Calculations on BaZr(PO4)2 (#147) with r2SCAN yield a computed minimum direct energy gap of 5.11 eV.